1. Sb(N(CH₃)₂)3(g) + CH₃(g) → Sb(CH₃NCH₂)(N(CH₃)₂)2(g) + CH₄(g): r²SCAN-D4//ωB97X-D3(BJ) (remark: the same calculation in ωB97M-V missed its lab check on activation energies) activation enthalpy at 298 K relative to the separated reactants on the doublet surface 14.9 kJ/mol
2. gas-phase proton-transfer reaction B(CH₃)₃ + CH₃OH → B(CH₃)₂(OCH₃) + CH₄: r²SCAN-D4//ωB97X-D3(BJ) (remark: the same calculation in ωB97M-V missed its lab check on activation energies) activation enthalpy at 298 K relative to the separated reactants on the singlet surface 62.9 kJ/mol
3. exchange reaction HfH₂Cl₂(g) + SiH₄(g) → HfH₃Cl(g) + SiH₃Cl(g): ωB97M-V//ωB97X-D3(BJ) (remark: not checked against measurements; the saddle lies below the separated products) activation enthalpy at 298 K relative to the separated reactants on the singlet surface 105.6 kJ/mol
4. gas-phase ligand exchange Cu(dmap)2 + Zn(C2H5)2 → Cu(C2H5)(dmap) + Zn(C2H5)(dmap), dmap: 1-dimethylamino-2-propoxide: r²SCAN-D4//ωB97X-D3(BJ) (remark: not checked against measurements; the saddle lies below the separated products) activation enthalpy at 298 K relative to the separated reactants on the doublet surface -25.7 kJ/mol
5. exchange reaction W(CH₃)₆(g) + BH₃(g) → WH(CH₃)₅(g) + BH₂CH₃(g): PBE0-D3(BJ)//ωB97X-D3(BJ) (ωB97X-V for some structures) (remark: not checked against measurements) activation enthalpy at 298 K relative to the separated reactants on the singlet surface -10.3 kJ/mol
6. exchange reaction BBr₃(g) + GeH₄(g) → BHBr₂(g) + GeH₃Br(g): ωB97M-V//ωB97X-D3(BJ) (remark: not checked against measurements) activation enthalpy at 298 K relative to the separated reactants on the singlet surface 86.6 kJ/mol
7. gas-phase reaction CpIn + HBr → InBr + C5H6: PBE0-D3(BJ)//ωB97X-D3(BJ) (remark: the same calculation in ωB97M-V missed its lab check on activation energies) activation enthalpy at 298 K relative to the separated reactants on the singlet surface 14.3 kJ/mol
8. gas-phase insertion reaction of SiF₂ with SiCl(CH₃)₃ giving CH₃SiCl(CH₃)SiF₂CH₃: ωB97M-V//ωB97X-D3(BJ) (remark: this method missed its lab check on activation energies) activation enthalpy at 298 K relative to the separated reactants on the singlet surface 153.9 kJ/mol
9. exchange reaction WOF₄(g) + SiH₂I₂(g) → WOF₃I(g) + SiH₂FI(g): PW6B95-D3(BJ)//ωB97X-D3(BJ) (remark: not checked against measurements) activation enthalpy at 298 K relative to the separated reactants on the singlet surface 41.9 kJ/mol
10. gas-phase proton-transfer reaction SiH₂ClF + HF → SiH₂F₂ + HCl: ωB97M-V//ωB97X-D3(BJ) (remark: this method missed its lab check on activation energies) activation enthalpy at 298 K relative to the separated reactants on the singlet surface 87.3 kJ/mol
11. the gas-phase oxygen transfer Ir(EtCp)(CO) + N2O → IrO(EtCp)(CO) + N2: PW6B95-D3(BJ)//ωB97X-D3(BJ) (remark: the same calculation in ωB97M-V missed its lab check on activation energies; strong spin-orbit coupling is left out; a far lower saddle may exist) enthalpy of activation at 298 K (triplet pathway, from separated reactants) 46.2 kJ/mol
12. gas-phase ligand exchange between Al(N(CH₃)₂)3 and Si₂H₆ yielding Al(N(CH₃)₂)2(SiH₃) and SiH₃N(CH₃)₂: ωB97M-V//ωB97X-D3(BJ) (remark: not checked against measurements) activation enthalpy at 298 K relative to the separated reactants on the singlet surface 50.3 kJ/mol
13. exchange reaction Al(C₂H₅)(CH₃)Cl(g) + Zn(C₂H₅)₂(g) → Al(C₂H₅)₂Cl(g) + Zn(C₂H₅)(CH₃)(g): r²SCAN-D4//ωB97X-D3(BJ) (remark: not checked against measurements; the saddle lies below the separated products) activation enthalpy at 298 K relative to the separated reactants on the singlet surface -62.0 kJ/mol
14. gas-phase protolysis Ir(EtCp)(CO)2 + HCOOH → Ir(HCOO)(CO)2 + EtCpH, EtCpH: 1-ethylcyclopentadiene: r²SCAN-D4//ωB97X-D3(BJ) (remark: the same calculation in ωB97M-V missed its lab check on activation energies; part of the path wasn't followed, so the barrier may be higher) activation enthalpy at 298 K relative to the separated reactants on the singlet surface 57.6 kJ/mol
15. exchange reaction SnHCl(g) + SiH₄(g) → SnH₂(g) + SiH₃Cl(g): ωB97M-V//ωB97X-D3(BJ) (remark: not checked against measurements) activation enthalpy at 298 K relative to the separated reactants on the singlet surface 67.2 kJ/mol
16. gas-phase silylation WH2Cp2 + SiHCl3 → WH(SiCl3)Cp2 + H2: PW6B95-D3(BJ)//ωB97X-D3(BJ) (remark: not checked against measurements) activation enthalpy at 298 K relative to the separated reactants on the singlet surface 140.9 kJ/mol
17. gas-phase abstraction W((CH3)3CN)2(N(CH3)2)2 + CH3 → W((CH3)3CN)2(CH3NCH2)(N(CH3)2) + CH4: PW6B95-D3(BJ)//ωB97X-D3(BJ) (remark: the same calculation in ωB97M-V missed its lab check on activation energies) activation enthalpy at 298 K relative to the separated reactants on the doublet surface 19.7 kJ/mol
18. the gas-phase abstraction Pt(acac)2 + Cl → Pt(CH3C(O)CHC(CH2)O)(acac) + HCl, acac: acetylacetonate: PW6B95-D3(BJ)//ωB97X-D3(BJ) (remark: the same calculation in ωB97M-V missed its lab check on activation energies) activation enthalpy at 298 K relative to the separated reactants on the doublet surface -26.3 kJ/mol
19. the gas-phase protolysis Al(CH3CH(CH3)O)(CH3)I + HI → Al(CH3CH(CH3)O)I2 + CH4: PBE0-D3(BJ)//ωB97X-D3(BJ) (remark: the same calculation in ωB97M-V missed its lab check on activation energies) activation enthalpy at 298 K relative to the separated reactants on the singlet surface 9.5 kJ/mol
20. Ta(N(CH₃)₂)5(g) + H(g) → Ta(CH₃NCH₂)(N(CH₃)₂)4(g) + H₂(g): ωB97M-V//ωB97X-D3(BJ) (remark: this method missed its lab check on activation energies) activation enthalpy at 298 K relative to the separated reactants on the doublet surface 9.8 kJ/mol
21. the gas-phase protolysis SiH3N(CH3)2 + (CH3)2NNH2 → SiH3NHN(CH3)2 + HN(CH3)2: CCSD(T)//ωB97X-D3(BJ) (remark: the same calculation in ωB97M-V missed its lab check on activation energies) activation enthalpy at 298 K relative to the separated reactants on the singlet surface 92.0 kJ/mol
22. protolysis of Hf(N(CH₃)₂)4 by N₂H₄ in the gas phase, giving Hf(N(CH₃)₂)3(NH₂NH) and HN(CH₃)₂: PW6B95-D3(BJ)//ωB97X-D3(BJ) (remark: the same calculation in ωB97M-V missed its lab check on activation energies) activation enthalpy at 298 K relative to the separated reactants on the singlet surface -20.0 kJ/mol
23. exchange reaction SiH₂ICH₂CH₃(g) + Zn(C₂H₅)₂(g) → SiH₂(CH₂CH₃)₂(g) + Zn(C₂H₅)I(g): ωB97M-V//ωB97X-D3(BJ) (remark: not checked against measurements) activation enthalpy at 298 K relative to the separated reactants on the singlet surface 81.0 kJ/mol
24. gas-phase oxidative insertion of Ir(Me-amd)(CO)₂ into CH₄ to form IrH(Me-amd)(CH₃)(CO)₂, Me-amd: N,N'-dimethylacetamidinate: ωB97M-V//ωB97X-D3(BJ) (remark: this method missed its lab check on activation energies) activation enthalpy at 298 K relative to the separated reactants on the singlet surface 147.4 kJ/mol
25. gas-phase oxygen atom transfer (OAT) reaction of Pt(CH₃)₂(CO)₂ with N₂O forming PtO(CH₃)₂(CO)₂ and N₂: PW6B95-D3(BJ)//ωB97X-D3(BJ) (remark: the same calculation in ωB97M-V missed its lab check on activation energies; a far lower saddle may exist) activation enthalpy at 298 K relative to the separated reactants on the singlet surface 225.2 kJ/mol
26. silylation channel of the gas-phase Mo(CH₂CHCH₂)₄ + Si₂H₆ reaction leading to Mo(CH₂CHCH₂)₃(SiH₃) + SiH₃CH₂CHCH₂: ωB97M-V//ωB97X-D3(BJ) (remark: not checked against measurements; part of the path wasn't followed, so the barrier may be higher) activation enthalpy at 298 K relative to the separated reactants on the singlet surface 188.6 kJ/mol
27. gas-phase reaction of Pt(CH₃)₂(CO)₂ with CH₃CH₂I giving the oxidative-addition product Pt(C₂H₅)(CH₃)₂I(CO)₂: r²SCAN-D4//ωB97X-D3(BJ) (remark: the same calculation in ωB97M-V missed its lab check on activation energies; backside and radical paths weren't searched) activation enthalpy at 298 K relative to the separated reactants on the singlet surface 179.7 kJ/mol
28. the gas-phase protolysis NiCp(NO) + CH3OH → Ni(CH3O)(NO) + CpH: PBE0-D3(BJ)//ωB97X-D3(BJ) (remark: the same calculation in ωB97M-V missed its lab check on activation energies; the saddle lies below the separated products; spin-contaminated) activation enthalpy at 298 K relative to the separated reactants on the singlet surface 95.6 kJ/mol
29. the gas-phase addition MoO2Br2 + SiH3N(CH3)2 → MoO(N(CH3)2)(SiH3O)Br2: r²SCAN-D4//ωB97X-D3(BJ) (remark: not checked against measurements) activation enthalpy at 298 K relative to the separated reactants on the singlet surface 8.2 kJ/mol
30. gas-phase oxidative addition Ir(EtCp)(CO) + NH3 → IrH(EtCp)(NH2)(CO): PBE0-D3(BJ)//ωB97X-D3(BJ) (remark: the same calculation in ωB97M-V missed its lab check on activation energies; strong spin-orbit coupling is left out) activation enthalpy at 298 K relative to the separated reactants on the singlet surface -48.3 kJ/mol
31. gas-phase proton-transfer reaction W(NH₂)₂Br₃ + NH₃ → W(NH₂)₃Br₂ + HBr: r²SCAN-D4//ωB97X-D3(BJ) (remark: the same calculation in ωB97M-V missed its lab check on activation energies; the saddle lies below the separated products; strong spin-orbit coupling is left out) activation enthalpy at 298 K relative to the separated reactants on the doublet surface -3.4 kJ/mol
32. gas-phase protolysis AlH(CH3CH(CH3)O)(CH3) + H2 → AlH2(CH3CH(CH3)O) + CH4: r²SCAN-D4//ωB97X-D3(BJ) (remark: the same calculation in ωB97M-V missed its lab check on activation energies) activation enthalpy at 298 K relative to the separated reactants on the singlet surface 111.4 kJ/mol